hafnium silicate (HfSiO₄) (I4₁/amd, #141), Cd_Si by HSE (remark: this charge state isn't settled) => distance from the Cd atom to its nearest neighbour, O (charge +3) 2.02 Å, displacement of the Cd atom from the lattice site (charge +3) 1.76 Å
trigonal yttrium oxyfluoride, Cd_Y by DD-RSH-CAM => distance from the Cd atom to its nearest neighbour, O (charge -5) 2.63 Å, displacement of the Cd atom from the lattice site (charge -5) 0.61 Å